PET-OMat-S (machine-learned potential) run on TaSi₇C₈ (R3m) finished: G_VRH = 131.3 GPa, E_VRH = 324.1 GPa, elastic stiffness constant C11 = 430.6 GPa, elastic stiffness constant C12 = 96.50 GPa, elastic stiffness constant C13 = 76.51 GPa, elastic stiffness constant C33 = 472.1 GPa
PET-OMAD-S (machine-learned potential) run on Cs2AgGaF6 (Fm-3m) finished: G_VRH = 14.13 GPa, E_VRH = 38.70 GPa, elastic stiffness constant C11 = 63.41 GPa, elastic stiffness constant C12 = 42.30 GPa, elastic stiffness constant C44 = 17.18 GPa, ν (Hill average) = 0.369
rigid-ion Morse (force field) run on calcium zinc oxide (CaZnO₂) (P4̄m2) finished: G_VRH = 12.87 GPa, E_VRH = 36.76 GPa, elastic stiffness constant C11 = 149.7 GPa, elastic stiffness constant C12 = 93.62 GPa, elastic stiffness constant C13 = 99.64 GPa, elastic stiffness constant C33 = 85.72 GPa
PET-OMAD-S (machine-learned potential) run on Ta₂Nb₂AsN₃ (C2) finished: G_VRH = 132.1 GPa, E_VRH = 336.0 GPa
Stillinger-Weber (force field) run on CdZn2SeTe2 (Cm) finished: G_VRH = 25.19 GPa, E_VRH = 66.06 GPa, ν (Hill average) = 0.311, longitudinal wave speed cL in a polycrystal = 4.019 km s⁻¹, isotropic aggregate VS = 2.103 km s⁻¹, Debye temperature (elastic) = 230.5 K
PET-OMat-S (machine-learned potential) run on ordered GaP₀.₅As₀.₅ (P3m1), on the lattice of Al2PAs finished: G_VRH = 41.84 GPa, E_VRH = 104.2 GPa, elastic stiffness constant C11 = 127.2 GPa, elastic stiffness constant C12 = 45.57 GPa, elastic stiffness constant C13 = 28.16 GPa, elastic stiffness constant C33 = 154.3 GPa
PET-MAD-S 1.6 (machine-learned potential) run on YPd2Si2 (I4/mmm), on the lattice of YNi2Si2 finished: G_VRH = 84.57 GPa, E_VRH = 225.8 GPa, elastic stiffness constant C11 = 309.7 GPa, elastic stiffness constant C12 = 141.5 GPa, elastic stiffness constant C13 = 209.8 GPa, elastic stiffness constant C33 = 353.8 GPa
PET-MAD-S 1.6+D3(BJ) (machine-learned potential) run on In₇NP₆ (Imm2) finished: G_VRH = 33.26 GPa, E_VRH = 86.60 GPa
DFT-PBEsol run on Au₂Na intermetallic (Fd3̄m) (remark: doubtful: differences from other cells or methods may come from unequal k-meshes, smearings or other settings) finished: G_VRH = 31.92 GPa, E_VRH = 85.29 GPa, elastic stiffness constant C11 = 116.3 GPa, elastic stiffness constant C12 = 71.91 GPa, elastic stiffness constant C44 = 40.75 GPa
CHGNet 0.3.0 (machine-learned potential) run on tungsten niobium oxide (WNbO₄) (P4̄2₁m) (remark: doubtful: it relaxed to a cell whose proportions differ from the given one's by over 8%) finished: G_VRH = 40.63 GPa, E_VRH = 112.7 GPa, elastic stiffness constant C11 = 177.9 GPa, elastic stiffness constant C12 = 150.9 GPa, elastic stiffness constant C13 = 151.9 GPa, elastic stiffness constant C33 = 260.1 GPa
MACE-MPA-0 (machine-learned potential) run on ScZnTl intermetallic (P6₃/mmc) finished: G_VRH = 43.00 GPa, E_VRH = 108.3 GPa, elastic stiffness constant C11 = 140.7 GPa, elastic stiffness constant C12 = 56.51 GPa, elastic stiffness constant C13 = 40.03 GPa, elastic stiffness constant C33 = 125.7 GPa
MACE-MPA-0 (machine-learned potential) run on silver zinc gallium oxide (AgZn₂GaO₄) (P2/m) finished: G_VRH = 33.43 GPa, E_VRH = 92.73 GPa
DFT-PBEsol run on Ca₃Ag₃PAs₂ (P6̄) (remark: doubtful) finished: G_VRH = 44.11 GPa, E_VRH = 110.2 GPa, elastic stiffness constant C11 = 127.0 GPa, elastic stiffness constant C12 = 40.57 GPa, elastic stiffness constant C13 = 48.22 GPa, elastic stiffness constant C33 = 129.5 GPa
DFT-PBE run on CdS (P63mc), on the lattice of CdSe finished: G_VRH = 17.91 GPa, E_VRH = 44.05 GPa, elastic stiffness constant C11 = 52.83 GPa, elastic stiffness constant C12 = 16.98 GPa, elastic stiffness constant C13 = 12.36 GPa; vs measured: unstrained CdS (P63mc): shear modulus 15 GPa, Young's modulus 45 GPa, C13 46.2 GPa (single crystal, 298 K); unstrained CdS (greenockite, P63mc): C12 55.4 GPa (single crystal); unstrained CdS (wurtzite, P63mc): C11 83.1 GPa
PET-OMat-S (machine-learned potential) run on Pb₃C₂Ge (P6₃mc) finished: G_VRH = 19.84 GPa, E_VRH = 52.87 GPa, elastic stiffness constant C11 = 77.74 GPa, elastic stiffness constant C12 = 30.73 GPa, elastic stiffness constant C13 = 45.45 GPa, elastic stiffness constant C33 = 77.00 GPa
PET-OMat-S (machine-learned potential) run on Ni2NCl (P-4m2) finished: G_VRH = 14.91 GPa, E_VRH = 42.05 GPa, ν (Hill average) = 0.411, longitudinal wave speed cL in a polycrystal = 4.353 km s⁻¹, isotropic aggregate VS = 1.696 km s⁻¹, Debye temperature (elastic) = 241.2 K
PET-OMAD-S (machine-learned potential) run on ordered GaSb₀.₂₅P₀.₇₅ (P4̄3m) finished: G_VRH = 40.66 GPa, E_VRH = 102.0 GPa, elastic stiffness constant C11 = 106.9 GPa, elastic stiffness constant C12 = 50.65 GPa, elastic stiffness constant C44 = 52.03 GPa, ν (Hill average) = 0.255
rev-vdW-DF2 run on SnSiO4 (F-43m) finished: G_VRH = 10.98 GPa, E_VRH = 31.75 GPa, elastic stiffness constant C11 = 102.3 GPa, elastic stiffness constant C12 = 96.45 GPa, elastic stiffness constant C44 = 24.36 GPa
SevenNet-l3i5 (machine-learned potential) run on IrPtAgAl intermetallic (P4mm) finished: G_VRH = 43.28 GPa, E_VRH = 119.4 GPa, elastic stiffness constant C11 = 241.4 GPa, elastic stiffness constant C12 = 120.3 GPa, elastic stiffness constant C13 = 142.5 GPa, elastic stiffness constant C33 = 194.9 GPa
EAM (force field) run on palladium finished: G_VRH = 49.37 GPa, E_VRH = 136.6 GPa, elastic stiffness constant C11 = 232.7 GPa, elastic stiffness constant C12 = 175.7 GPa, elastic stiffness constant C44 = 71.28 GPa, ν (Hill average) = 0.383; vs measured: shear modulus 50 GPa (fcc, 298 K, annealed), Young's modulus 112 GPa (fcc, 298 K), C11 227 GPa (cubic, single crystal, 298 K, adiabatic), C12 173 GPa (single crystal, 298 K), C44 71.37 GPa (single crystal, 293 K, ultrasonic), Poisson's ratio 0.39 (fcc, 298 K, annealed)
MEAM (force field) run on FeCo₃Ni intermetallic (R3m) finished: G_VRH = 80.61 GPa, E_VRH = 212.9 GPa, elastic stiffness constant C11 = 319.6 GPa, elastic stiffness constant C12 = 142.9 GPa, elastic stiffness constant C13 = 129.7 GPa, elastic stiffness constant C33 = 339.1 GPa
PET-MAD-S 1.6 (machine-learned potential) run on HfTi4CN4 (Imm2) finished: G_VRH = 156.7 GPa, E_VRH = 387.9 GPa, ν (Hill average) = 0.238, longitudinal wave speed cL in a polycrystal = 7.978 km s⁻¹, isotropic aggregate VS = 4.680 km s⁻¹, Debye temperature (elastic) = 713.0 K
SevenNet-l3i5 (machine-learned potential) run on indium gallium aluminum nitride (InGaAlN₃) (P3m1) finished: G_VRH = 75.43 GPa, E_VRH = 194.4 GPa, elastic stiffness constant C11 = 262.0 GPa, elastic stiffness constant C12 = 111.4 GPa, elastic stiffness constant C13 = 83.79 GPa, elastic stiffness constant C33 = 297.9 GPa
MACE-MPA-0 (machine-learned potential) run on ordered Ba₀.₅Ca₀.₅TiO₃ (Cmcm) finished: G_VRH = 94.55 GPa, E_VRH = 239.8 GPa, ν (Hill average) = 0.268, longitudinal wave speed cL in a polycrystal = 7.771 km s⁻¹, isotropic aggregate VS = 4.375 km s⁻¹, Debye temperature (elastic) = 626.0 K
PET-OMat-S (machine-learned potential) run on CoRhAl₆ intermetallic (P6̄m2) finished: G_VRH = 50.25 GPa, E_VRH = 133.3 GPa, elastic stiffness constant C11 = 209.5 GPa, elastic stiffness constant C12 = 139.4 GPa, elastic stiffness constant C13 = 50.44 GPa, elastic stiffness constant C33 = 253.7 GPa
DFT (LDA) run on rock salt germanium(II) sulfide finished: G_VRH = 57.25 GPa, E_VRH = 137.3 GPa, elastic stiffness constant C11 = 216.4 GPa, elastic stiffness constant C12 = 5.87 GPa, elastic stiffness constant C44 = 37.14 GPa, ν (Hill average) = 0.199
MACE-MPA-0+D3(BJ) (machine-learned potential) run on tin zinc oxide (Sn₃ZnO₄) (Pmm2) finished: G_VRH = 16.89 GPa, E_VRH = 44.65 GPa, ν (Hill average) = 0.322
PET-OMAD-S+D3(BJ) (machine-learned potential) run on Zn₆S₅Se (P4̄m2) finished: G_VRH = 32.16 GPa, E_VRH = 84.94 GPa, elastic stiffness constant C11 = 132.2 GPa, elastic stiffness constant C12 = 39.15 GPa, elastic stiffness constant C13 = 65.88 GPa, elastic stiffness constant C33 = 103.8 GPa
SevenNet-l3i5 (machine-learned potential) run on sodium potassium selenide (Na₂KSe₃) (Amm2) finished: G_VRH = 8.88 GPa, E_VRH = 23.37 GPa
optB88-vdW run on 1T-platinum(IV) sulfide finished: G_VRH = 38.18 GPa, E_VRH = 92.60 GPa, elastic stiffness constant C11 = 204.8 GPa, elastic stiffness constant C12 = 60.50 GPa, elastic stiffness constant C13 = 29.31 GPa
PET-OMat-S (machine-learned potential) run on Au3Ag3Sb2 (P-6m2) finished: G_VRH = 5.84 GPa, E_VRH = 17.14 GPa, elastic stiffness constant C11 = 84.35 GPa, elastic stiffness constant C12 = 82.61 GPa, elastic stiffness constant C13 = 85.19 GPa, elastic stiffness constant C33 = 123.5 GPa
PET-OMAD-S (machine-learned potential) run on AlBNAs (R3m) finished: G_VRH = 87.79 GPa, E_VRH = 219.6 GPa, elastic stiffness constant C11 = 295.3 GPa, elastic stiffness constant C12 = 80.60 GPa, elastic stiffness constant C13 = 67.01 GPa, elastic stiffness constant C33 = 301.8 GPa